{"formula": "ScOBr", "case": "Ti substituting for Sc in a sheet, 1 in 8", "xc": "hybrid DFT (HSE06)", "calculated largest gap near E_F [eV]": 2.812, "calculated occupied-unoccupied gap [eV]": 2.812, "net spin magnetisation per cell [μ_B]": 1, "highest spin moment of any atom [μ_B]": 0.763}